{"compound": "HfSi3CGe3", "space_group": "Pmm2, no. 25", "system": "(100) plane strained biaxially by -1%", "method": "PET-MAD-S 1.6 (machine-learned potential)", "cell volume per atom [Å³ per atom]": 19.4}
{"compound": "Sr2TiRuO6", "space_group": "P4/mmm, no. 123", "method": "DFT-LDA", "density of electronic states g(E) within roughly 0.2 eV on either side of the Fermi level [states/eV per atom]": 0.381}
{"compound": "BN", "space_group": "P63/mmc, no. 194", "method": "non-SCC DFTB+LJ (tight binding)", "electron effective mass m* [m_e]": 0.61}
{"compound": "HfVTi2O8", "space_group": "Cmm2, no. 35", "method": "PET-OMat-S (machine-learned potential)", "cell volume per atom [Å³ per atom]": 11.1}